Calculated properties

Calculations on Nb(Hf)–Al(Hf) in monoclinic HfO2 (P21/c) (charge -1, spin 1/2, about C1 symmetry, nucleus: Al with 6 O at 1.85 to 2.11 Å, part of the defect, 3.77 Å from the atom with the most spin) with HSE06 yield a quadrupole coupling eQVzz/h of ²⁷Al of -3.04 MHz, a field-gradient asymmetry η of 0.64 and a net spin on the atom (in its Voronoi cell) of 0.001 electrons.
With HSE06, we obtain for La on Ca's site next to O on F's site in CaF2 (Fm-3m) (in its lowest form at each charge) (remark: the supercell may bias an open shell's anisotropy; not checked against measurements) a lowest principal value of the elastic dipole (positive if it expands the crystal) (charge +1, Fermi level at the valence band top) of 3.6 eV, a middle principal value of the elastic dipole (positive if it expands the crystal) (charge +1, Fermi level at the valence band top) of 7.7 eV and a highest principal value of the elastic dipole (positive if it expands the crystal) (charge +1, Fermi level at the valence band top) of 7.7 eV.
Calculations on H2O_ads + I_ads → HI_ads + OH_ads on the ScSi(010) surface (axes c < a < b) terminated by both Sc and Si with RPBE//rev-vdW-DF2 yield an activation barrier from the separately adsorbed reactants of 1.27 eV.
With harmonic transition-state theory on RPBE//rev-vdW-DF2, we obtain for the reaction Si2Cl6* → 2 SiCl3* on Si-terminated PtSi(011) (axes b < a < c) precovered with 5.7 Cl per nm² (1.58 nm² cell) (remark: the layer rearranges into a higher form than its reference, and a lower one may exist; a lower path, on which other bonds change too, may exist; may be too fast, as any rise to the separated fragments isn't counted) a log10 of the reaction probability per collision from the gas (300 °C, if the layer doesn't block it) of -63.1.
Calculations on the reaction F(g) → F(surface) on F-adsorbed W(100) (θ = 15.0 F/nm², initially adsorbate-free surface) (0.80 nm² cell) with RPBE//r2SCAN+rVV10 (remark: r2SCAN+rVV10 missed its lab check; r2SCAN+rVV10's magnetism here may be an artefact) yield a mean reaction energy (from zero up to this coverage) of -4.77 eV.
With RPBE on rescaled r2SCAN geometries, we obtain for boron trapped by the zirconium vacancy in ZrSi2 (Cmcm) (B next to 3 Si and 1 Zr, host Si displaced off the lattice sites, including the vacancy's formation, B taken from B2H6 with release of H2, removed Zr referred to the pure element) (remark: not checked against measurements) a solution energy (without zero-point energy) of 4.39 eV and a solution energy (with zero-point energy from r2SCAN) of 4.05 eV.
With r2SCAN+rVV10, we obtain for one He atom in amorphous phase of MgAl2O4 (at one cell's bottleneck, in a ring of 2 Al, 2 Mg and 4 O atoms, centred 1.87 Å from the nearest atom of the undisturbed glass, closest contact He to Al 2.05 Å) (remark: not checked against measurements; a learned potential made the glass) a barrier to permeation (highest point of the easiest path through the glass, relative to the free gas) of 1.23 eV, a barrier to diffusion (highest point of the easiest path through the glass, relative to the lowest site) of 1.18 eV and a zero-point correction to the barrier to permeation of 0.08 eV.
With r2SCAN, we obtain for an O atom (neighbours Ga at 1.91 Å (which has 4 O), In at 2.05 Å (4 O), In at 2.19 Å (5 O); 3.4 Å from the defect) at an O vacancy with one H 3.4 Å away (charge 0; as H on metal; the missing O was bonded to 3 In and 1 Ga; the metals nearest to the vacant site are In at 1.6 Å, Ga at 2.2 Å, In at 2.3 Å, In at 3.3 Å and Ga at 3.6 Å) in amorphous In-Ga oxide (In:Ga = 1:1) (remark: a learned potential made the glass; this form is never the stable one in HSE06) a net s spin on the atom (in its PAW sphere) of 0.004 electrons and a net p spin on the atom (in its PAW sphere) of 0.060 electrons.
Calculations on the etch step (*Ge)SiH2(OH) → *GeH + SiH(OH)(g) (SiH(OH) leaving) on H-terminated Ge(111) (one H per surface Ge atom) (1.25 nm² cell) with r2SCAN+rVV10 (remark: its k-points omit Γ, so the gap may be too wide) yield a highest occupied level of the slab (before the step, relative to vacuum) of -4.84 eV, a lowest unoccupied level of the slab (before the step, relative to vacuum) of -3.35 eV, a highest occupied level of the slab (after the step, with any gaseous product gone, relative to vacuum) of -4.69 eV and a lowest unoccupied level of the slab (after the step, with any gaseous product gone, relative to vacuum) of -3.21 eV.
Calculations on an O atom (bonded to 3 Ga and 1 Zn at 1.90 to 2.15 Å) in In-Ga-Zn oxide (amorphous, 1:3:2 metal atomic ratio) (defect-free, quenched sample 8) with r2SCAN with semicore states (remark: such values missed their lab check; a learned potential made the glass) yield a quadrupole coupling C_Q of ¹⁷O of 2.85 MHz.
Calculations on CCHCHO on Pt(111) with RPBE//rev-vdW-DF2 (remark: the same calculation in rev-vdW-DF2 missed its lab check) yield a formation energy (against CH4(g), H2O(g) and H2(g)) of 5.01 eV.
Calculations on the H interstitial at SiO2/polar GaN interfaces (1.8 Å into the amorphous SiO2 from interface 1, the Ga face, (0001), of GaN against SiO2, bonded to 1 O at charge +1, bonded to 1 Ga at charge -1) with HSE06 (remark: one site in one model) yield a net spin moment (charge state -1) of 0.00 μB, a length of the H atom's shortest bond, to Ga (charge state -1) of 1.536 Å and an intrinsic atomic orbital (IAO) charge of the H atom (charge state -1) of -0.08 e.
Calculations on an O atom (neighbours Zn at 1.97 Å (which has 4 O), In at 2.02 Å (5 O), Zn at 2.04 Å (5 O); 3.74 Å from the defect) at an O vacancy (charge 0; the missing O was bonded to 1 In and 3 Zn; nearest metals Zn at 1.9 Å, In at 2.2 Å, Zn at 2.3 Å, Zn at 2.3 Å and In at 3.3 Å) in a-In-Zn-O (cation ratio In:Zn = 2:1) (1 eV broadening, energy scale calibrated to ZnO's measured peak) with LAK with a full core hole on r2SCAN geometries (remark: not checked against measurements; a learned potential made the glass; includes a lasting rearrangement of the glass) yield a peak cross-section of the O K-edge absorption (1st of 3 peaks) of 0.77 Mb, a peak cross-section of the O K-edge absorption (2nd of 3 peaks) of 0.85 Mb and a peak cross-section of the O K-edge absorption (3rd of 3 peaks) of 0.52 Mb.
Calculations on the reaction Si3H8* → SiH3SiHSiH3* + H* on Si-terminated TaSi2(10-12) precovered with 15.7 F per nm² (1.53 nm² cell) with harmonic transition-state theory on RPBE//rev-vdW-DF2 (remark: the layer has a lower arrangement that the search missed; the surface itself rearranges; counts from the reactant's rearranged layer; the top may be too high, as its layer is in a higher form than the reactant's; the search may have missed a lower arrangement of the layer; may include a further rebuilding of the surface) yield a log10 of the reaction probability per collision from the gas (300 °C, if the layer doesn't block it) of -29.2.
With CCSD(T)//ωB97X-D3(BJ), we obtain for the gas-phase dissociative ionization e⁻ + GaMe(NEt2) → GaMe + NEt2⁺ (rearranged) + 2 e⁻ (remark: not checked against measurements) a thermochemical threshold energy at 0 K of 6.71 eV.
With LAK on r2SCAN+rVV10 geometries, we obtain for hexagonal WSe2 (2H, P63/mmc) with 6.25% Br occupancy of the Se site (2.0×10²¹ Br atoms/cm³) (bulk layered crystal, periodic array of neutral dopants, at the undoped r2SCAN+rVV10 lattice, no spin-orbit coupling) (remark: the same calculation in HSE06 missed its lab check) an optical effective mass (undoped host with as many electrons in rigid bands) of 0.629 m_e and a unscreened plasma energy (undoped host with as many electrons in rigid bands) of 2.10 eV.
Calculations on an ordered monolayer of the aminosilane C11H19NSi (O-H* + R-SiMe2(NMe2) → O-SiMe2R* + HNMe2, R = benzyl) on 4H-SiC(0001) surface with 1 ML OH (one per outermost Si atom) (2.04 molecules per nm², 1 per cell) with rev-vdW-DF2 (remark: this kind of calculation missed its lab check; on the hexagonally stacked one of this polytype's two terraces; such tilts were far too large) yield a tilt of the tails from the surface normal of 14 degrees.
With LAK ΔSCF on r2SCAN geometries, we obtain for an In atom (with a share of the trapped electrons; neighbours O at 2.12, 2.15, 2.23 and 2.42 Å; nearest metal In at 2.95 Å; 1.82 Å from the defect) at an O vacancy with one H 3.4 Å away (charge -1; as H on metal; the missing O was bonded to 2 In, 1 Ga and 1 Zn; the metals nearest to the vacant site are In at 1.5 Å, In at 1.8 Å, In at 2.6 Å, In at 2.8 Å and Ga at 3.4 Å) in amorphous In-Ga-Zn oxide (In:Ga:Zn = 2:3:1) (remark: not checked against measurements; a learned potential made the glass; metals trap two of the electrons, and in HSE06 such forms are almost never as stable as charge +1; without the cell's charged background, about 0.2 eV higher per unit of positive charge) a core-level In 3d binding-energy shift (relative to its element's mean in the defect-free film) of 0.22 eV.
Calculations on one H2 molecule in amorphous phase of GeSe2 (at one cell's lowest site, centred 3.4 Å from the nearest atom of the undisturbed glass, closest contact H to Se 3.24 Å, at rest) with r2SCAN+rVV10 (remark: a learned potential made the glass) yield a Bader charge of the molecule of -0.02 e, a bond length in the molecule of 0.747 Å, a largest displacement of an atom of the glass of 0.04 Å and a strain energy of the glass of 0.00 eV.
Calculations on Nb(Al) in ordered Ga0.25Al0.75P (P-43m) (an ordered alloy) with HSE06 (remark: less sure for a partly filled d or f shell; a charge may not be stable) yield a transition level above valence band (+2/+1) of 0.26 eV and a transition level below conduction band (+2/+1) of 2.05 eV.
With r2SCAN+rVV10, we obtain for the reaction Ga(C2H5)2* + F* + Zn(C2H5)2(g) → Ga(C2H5)3* + ZnF(C2H5)(g) at a top Ga atom (originally bonded to 6 F) on GaF3(01-12) (6-fold coordinated site) (2.01 nm² cell) (remark: not checked against measurements; a state may be metastable) a reaction energy of the ligand's uptake of -0.07 eV.
Calculations on HCOOH* → CHOH* + O* on Ru(0001) already carrying 11.8 × 10¹⁴ F adatoms/cm² (1.02 nm² cell) with optB88-vdW//rev-vdW-DF2 (remark: not checked against measurements) yield a reaction energy (each species adsorbed separately) of 1.30 eV.
Calculations on H interstitial in amorphous In-Ga-Mg-O (In:Ga:Mg = 1:1:1) (154-atom sample no. 4) with HSE06 (relaxed in HSE06) + transition-state theory with r2SCAN prefactors (remark: a learned potential made the glass; the activation energy is too high, to judge by measurements on In-Ga-Zn oxides) yield a log10 of the defect's diffusivity in cm²/s (charge +1, at 100 °C) of -19.8, a log10 of the defect's diffusivity in cm²/s (charge +1, at 200 °C) of -15.7, a log10 of the defect's diffusivity in cm²/s (charge +1, at 300 °C) of -13.1 and a log10 of the defect's diffusivity in cm²/s (charge +1, at 400 °C) of -11.2.
Calculations on thermal ALD of CoSi2 on Si-terminated CoSi2(111) from CoH(PF3)4, then SiH4, then H2 (doses: 10 Pa for 2 s then 100 Pa for 10 s then 100 Pa for 10 s, with 5 s purges) with a mean-field microkinetic model on optB88-vdW//rev-vdW-DF2 (worse than guessing on published processes) (remark: this model missed its lab check; growth from the precursor alone may be false; unlimited, CVD-like growth from an endless supply of gas) yield a net Co growth per cycle (300 °C) of 0.37 atoms/nm² and a net Si growth per cycle (300 °C) of 0.73 atoms/nm².